[HSE06-D3(BJ)//r²SCAN+rVV10] dimerized Si₀.₅Ge₀.₅(100) with OH at the Si end and H at the Ge end of each dimer, on alternating sides of the row, etch step (*Ge)2(*GeH)Si(OH) + HF(g) + HF(g) → (*Ge)(*GeH)SiF(OH) + *GeH + HF(g) (HF breaking the Si-Ge back bond, with a second HF as the proton's relay), Si center, neighbors before reaction O (1.66 Å), Ge (2.39 Å), Ge (2.39 Å) and Ge (2.46 Å), scission of the 2.39 Å bond, 1.22 nm² cell (remark: its k-points omit Γ, so the gap may be too wide; one random arrangement of the alloy): calculated initial thin-slab band gap including surface states = 1.89 eV, highest occupied level of the slab relative to the vacuum level before reaction = -4.99 eV, E_LUMO − E_vac of the slab before reaction = -3.10 eV, calculated E_LUMO − E_HOMO of the reacted thin slab (surface states counted, any gas product removed) = 2.03 eV, slab HOMO energy vs. vacuum after reaction, with any gas-phase product removed = -5.17 eV, position of the slab's lowest empty electronic level after the step and loss of any gaseous product (vacuum level set to zero) = -3.14 eV
[RPBE//rev-vdW-DF2] reaction SiH3CH3* → SiH2CH3* + H* on Si-terminated MnP-type RhSi(011) (axes b < a < c) precovered with 4.4 PF3 per nm², supercell area of 1.58 nm² (remark: the reactant is unbound in this method, so this means little): transition-state energy relative to the adsorbed reactant = 0.76 eV
[PBE0-D3(BJ)/SMD//B3LYP-D4 with 12 explicit outer waters] aqueous complexation of [Zr(C₂H₅NO₂)(OH)₂(H₂O)₄]²⁺ by C₂H₅NO₂ yielding [Zr(C₂H₄NO₂)(C₂H₅NO₂)(OH)(H₂O)₃]²⁺ + 2 H₂O, ligand, in any protonation state: glycinate (remark: not checked against measurements, and ωB97M-V/SMD's mean absolute error on binding constants is 2.5 log units): log_10 K (25 °C) = 6.6
[DD-PBE0 on HSE06 geometries] alpha-quartz SiO2 (space group P3221), Ge on Si's site next to Mg on Si's site, charge -1, spin 1/2, about C1 symmetry, nucleus: Ge with 4 O at 1.73 to 1.74 Å, part of the defect, 1.74 Å from the atom with the most spin (remark: HSE06, which gave the structure, may spread the hole too far; the isotropic part lacks core polarization): isotropic component of the germanium-73 hyperfine tensor = 21.3 MHz, ⁷³Ge axial hyperfine parameter b (defined by A∥ = a + 2b) = -0.38 MHz
[r2SCAN meta-GGA] cobalt interstitial in amorphous TeO₂, charge state q = +1, electron chemical potential at midgap, average over the cells' most stable sites (remark: not checked against measurements; a learned potential made the glass; charge or spin leaves the guest in some cells): E_sol vs. bulk Co = -0.06 eV, insertion energy relative to an isolated Co atom = -4.69 eV
[DD-PBE0 on HSE06 geometries] diamond cubic Si (space group Fd3̄m, #227), Cr–In complex (Crᵢ–In_Si), charge 0, spin 5/2, about C3v symmetry, nucleus: Si with 4 Si at 2.35 to 2.36 Å, 4.5 Å from the atom with the most spin, mean of 3 alike: Voronoi spin population of the atom = 0.009 electrons
[ωB97X-D3(BJ)] MoCl₃I + HI → MoCl₂I₂ + HCl (gas-phase protonolysis): length of the new molybdenum–iodine bond in the first reaction product = 2.54 angstrom, MBO(Mo–I) for the new bond in the first product = 1.27, Hirshfeld charge of Mo in the first product = 0.47 e, length of the new hydrogen–chlorine bond in the second reaction product = 1.28 angstrom, BO_Mayer(H–Cl) of the new bond in product 2 = 0.99
[harmonic transition-state theory on rev-vdW-DF2] CC(O)CCO* → CC(C)O* + CO* on Ir(100) (remark: this method missed its lab check on barriers): base-10 logarithm of the forward reaction rate constant in s⁻¹ at 200 °C = 9.0, base-10 logarithm of the forward reaction rate constant in s⁻¹ at 300 °C = 9.8, base-10 logarithm of the forward reaction rate constant in s⁻¹ at 400 °C = 10.3, log10 of the reverse rate constant in s⁻¹ at 300 °C, per site at unit coverages = 3.0
[HSE06 on r²SCAN+rVV10 geometries] polar orthorhombic (Pca21) HfO₂ with Ca on 6.25% of the cation sites and compensating vacancies on 3.12% of the O sites, (001)-oriented film at +2% epitaxial strain, biaxial, one Hf₃₀Ca₂O₆₂ special quasirandom structure, uniform switching in which polar layers become spacers and vice versa: calculated VBM–CBM gap (at the transition state) = 5.14 eV
[HSE06 hybrid DFT] rutile (TiO₂), Fe on the Ti site, N↑ − N↓ equivalent to 4 μB at q = +2 and 3 μB at q = +1 (remark: one charge is never the lowest (negative U); the spin is unsure; depends on the cell's size; the host itself traps this carrier about as well): ε(2+/1+) − E_v = 0.39 eV, E_c − ε(2+/1+) = 3.03 eV
[HSE06 on r²SCAN geometries] Se-doped 3C-SiC (F-43m) with 6.25% of the C sites substituted (3.0×10²¹ cm⁻³), periodic dopants in charge state q = 0, undoped lattice parameters from r2SCAN, w/o SOC (remark: this method missed its lab check; the Fermi level is uncertain): E_F − E_V = 3.119 eV
[r²SCAN ΔSCF on HSE06 geometries] amorphous HfO2 on amorphous Al2O3, O atom (bonded to 4 Al at 1.81 to 2.04 Å; 4.4 Å from the defect's centre; 4.1 Å into the amorphous Al2O3 from the interface) at an O vacancy (charge +2; 3.1 Å into the amorphous Al2O3 from the interface) in a stack (remark: atoms' shifts narrowly missed their lab check; one small model of the interface; atoms move off their sites; the defect has rebonded away from its first site): O 1s chemical shift from the average binding energy in the bulk-like region of the amorphous Al₂O₃ in the absence of the defect = 1.52 eV
[r²SCAN+rVV10] polar orthorhombic (Pca2_1) HfO₂, Al on 6.25% of cation sites, Gd on 6.25% of cation sites, compensating O vacancies on 3.12% of O sites, zero stress, single Hf₂₈Al₂Gd₂O₆₂ SQS, single domain, axis 1 ∥ long axis, axis 3 ∥ P (fluorite reference) (remark: not checked against measurements; the polar phase is strongly distorted; uncertain, as one strain is very soft): d31 = 3.5 pm/V, d32 = -4.3 pm/V, d15 = 17.9 pm/V, d24 = 32.7 pm/V
[PBEsol on rescaled r²SCAN geometries] cubic OsSi (space group Pm3̄m, #221), free-standing (111) nanofilm (thickness 2.97 nm), 35 atomic planes, top and bottom surfaces terminated by silicon (remark: not checked against measurements): per-atom excess energy E_exc vs. bulk (0 K, extra atoms vs. diamond Si) = 0.083 eV/atom, surface energy per nominal area at 0 K (excess atoms referenced to diamond-cubic Si) = 1.56 J/m2
[HSE06-D3//r²SCAN+rVV10] WCl₅ on hydroxylated wurtzite-phase ZnO(0001) carrying 5.6 μ-OH groups per nm², coverage 0.92 per nm², reacted: WOCl5 (with O from the surface, on Zn) (remark: not checked against measurements; the slab has an unscreened polarization field; other products may be lower): adsorption energy with surface reaction, referenced to the gas-phase molecule (exothermic negative) = -5.11 eV
[r2SCAN meta-GGA] Ti at the Σ3 (112)[1-10] symmetric tilt grain boundary in fcc Rh, substituting for Rh, 2.83 solute atoms per nm²: nearest-neighbor Ti-Rh distance (shortest) = 2.60 angstrom, Bader partial charge on the Ti solute = 1.56 e, normal expansion relative to the clean grain boundary = 0.02 angstrom
[r2SCAN meta-GGA] amorphous InGaZnO4, In atom (neighbours O at 2.08, 2.12, 2.14 and 2.20 Å; nearest metal Ga at 3.01 Å; 5.13 Å from the defect) with the most spin in its sphere at an O vacancy holding one H (charge 0; as H on metal; the missing O was bonded to 2 Ga and 2 Zn; nearest metals Zn at 1.7 Å, Zn at 2.0 Å, Ga at 2.2 Å, Ga at 2.4 Å and Zn at 3.4 Å) (remark: a learned potential made the glass; this form is never the stable one in HSE06): s-orbital spin population in the atom's PAW sphere = 0.045 electrons, p contribution to the atom's net spin in its projector augmented-wave (PAW) sphere = 0.065 electrons, on-site d spin population (PAW sphere) = 0.017 electrons
[r²SCAN ΔSCF] amorphous In-Zn oxide (In:Zn = 1:3), O atom (neighbours In at 2.11 Å (which has 5 O), In at 2.12 Å (6 O), In at 2.13 Å (3 O); 2.67 Å from the defect) at an O vacancy holding one H (charge -1; as H on metal; the missing O was bonded to 2 In and 2 Zn; nearest metals Zn at 2.1 Å, In at 2.2 Å, In at 2.3 Å, Zn at 2.8 Å and Zn at 3.0 Å) (remark: not checked against measurements; a learned potential made the glass; it may ionize in a larger cell; metals trap two of the electrons, and in HSE06 such forms are almost never as stable as charge +1; without the cell's charged background, about 0.2 eV higher per unit of positive charge): E_B(O 1s) − ⟨E_B(O 1s, defect-free film)⟩ = -0.28 eV
[r²SCAN+rVV10 with HSE06 band edges] sphalerite-type CdTe, Ga on the Cd site, chemical potentials referenced to the elemental phases (remark: not checked against measurements): formation energy ΔE_f with the Fermi level at the center of the bandgap = 0.38 eV, most stable charge state with the Fermi level at midgap = 1 e
[r²SCAN ΔSCF on r²SCAN+rVV10 geometries] bare AlN(10-10), C atom (in C9H17HfN2; bonded to 3 H and N; 2.5 Å above the adsorbate-free surface's top heavy atom; one of 2 alike) of reacted HfCp(NMe2)3 (split into C9H17HfN2 (on Al and N) and C2H6N (on Al)), coverage 0.59 per nm² (remark: its lab check passed, but had no case like this; other products may be lower): binding energy E_b of the carbon 1s level with respect to the vacuum level of the surface without adsorbates (calibrated to one measured line) = 290.68 eV
[LAK on r²SCAN geometries] amorphous indium gallium zinc oxide with an atomic ratio of In:Ga:Zn = 1:4:1, O atom (bonded to 1 In and 2 Ga; to 3 Ga without the defect; 2.30 Å from the defect) at an O vacancy (charge +2; the missing O was bonded to 3 In and 1 Ga; nearest metals In at 2.4 Å, In at 2.5 Å, In at 2.5 Å, Ga at 2.5 Å and Ga at 3.2 Å) (remark: such values missed their lab check; a learned potential made the glass; includes a lasting rearrangement of the glass): ¹⁷O quadrupole coupling constant (C_Q) = 5.64 MHz
[r²SCAN with semicore states] amorphous In-Ga-Zn oxide (In:Ga:Zn = 3:1:1), In atom (bonded to 6 O at 2.09 to 2.54 Å), defect-free, quenched sample 8 (remark: such values missed their lab check, which had only other elements; a learned potential made the glass; the sign means little, as η is near 1): ¹¹⁵In quadrupole coupling C_Q (eQV_zz/h) = 209 MHz
[HSE06 hybrid DFT] interstitial H near the interface of HfO2 on GaN(0001), 5.1 Å into the GaN from interface 2, the N face, (000-1), of GaN against HfO2, bonded to 1 N at charge +1, bonded to 3 Ga at charge -1 (remark: one site in one model; this method missed its lab check): isotropic H-1 hyperfine coupling constant of the atom with the largest spin density, charge state 0 = 1171.5 MHz
[binary-encounter-Bethe (BEB) theory on G0W0 levels//ωB97X-D3(BJ)] gaseous BF(OH), name: fluoro(hydroxo)boron (remark: not checked against measurements): total electron impact ionisation cross-section at 70 eV = 4.58 Å², total electron impact ionisation cross-section at 100 eV = 4.74 Å², total electron impact ionisation cross-section at 200 eV = 4.14 Å², total electron impact ionisation cross-section at 500 eV = 2.63 Å², total electron impact ionisation cross-section at 1000 eV = 1.65 Å²
[rev-vdW-DF2] reaction AlH2(N(CH3)2)* → AlH2* + N(CH3)2* on Al-terminated D023-ZrAl3(110) (remark: this method puts whole depositions too far uphill): energy of reaction with all species adsorbed separately = 0.05 eV
[r²SCAN+rVV10] hydroxylated monoclinic ZrO2(001), with 7.5 bridging OH per nm², after replacing 1.9 OH per nm² by F, 1.07 nm² cell: vacuum potential energy step change from the unmodified surface, relative to the deep-slab potential = 0.30 eV
[r2SCAN meta-GGA] amorphous In-Ga oxide (In:Ga = 1:5), Ga atom (bonded to 4 O; to 5 O without the defect; 2.59 Å from the defect) at interstitial H (charge -1; as a hydroxyl; nearest metals Ga at 2.3 Å, Ga at 2.5 Å, Ga at 2.6 Å, Ga at 2.7 Å and Ga at 2.7 Å) (remark: such values missed their lab check; a learned potential made the glass; metals trap two of the electrons, and in HSE06 such forms are almost never as stable as charge +1; includes a lasting rearrangement of the glass): ⁷¹Ga QCC (C_Q) = -14.6 MHz, quadrupole asymmetry parameter η = 0.69
[RPBE//rev-vdW-DF2] reaction NiCp(NO)* → Ni(cyclo[CCHCHCHCH])(NO)* + H* on Al-terminated NiAl(100) (remark: an adsorbate's ring lies on the surface, and has nearly left its metal; it probably has a faster way to split): transition-state energy relative to the adsorbed reactant = 1.17 eV
[PBEsol ΔSCF on r²SCAN geometries] HfZrO₄ (space group Pc, #7), La–C complex (La_Zr–C_O), polar orthorhombic phase, Hf and Zr in alternate (001) planes, charge -1, on the O site with 2 Hf at 2.13 to 2.25 Å and 2 Zr at 2.13 to 2.26 Å, atom: O with 1 Hf at 2.02 Å, 1 Zr at 2.06 Å and 1 La at 2.29 Å, 2.3 Å from the defect (remark: such values missed their lab check): O 1s XPS chemical shift vs. the equivalent site in the defect-free crystal = -0.49 eV, O 1s core-level shift with respect to the site-averaged pristine bulk value = -0.72 eV
[LC-ωPBE-D3(BJ)/SMD//B3LYP-D4 with no outer waters] displacement of 2 H₂O from aqueous [Ce(H₂O)₈]³⁺ by one C₄H₅NO₄²⁻ ion to form [Ce(C₄H₅NO₄)(H₂O)₆]⁺, ligand, in any protonation state: L-aspartate (remark: the same calculation in ωB97M-V/SMD missed its lab check; the method's mean absolute error on like measurements is 10.4 log units): log₁₀ K_bind (25 °C) = 17.4
[r2SCAN meta-GGA] Mg and Si co-doped wurtzite GaN (8.33% and 8.33% of cation sites, respectively), (0001) film, +2% epitaxial strain, one Ga₄₀Mg₄Si₄N₄₈ SQS supercell (remark: not checked against measurements): square of the thickness-mode electromechanical coupling factor k_t = 3.1 %
[r2SCAN meta-GGA] Ge at the symmetric [11̄00] tilt grain boundary with (112̄1) boundary plane in hcp Ru, solute in place of a boundary-plane Ru atom, 1 per 0.84 nm² (remark: this method missed its lab check): energy change on moving the solute from a substitutional site in bulk Ru to the segregation site = -0.67 eV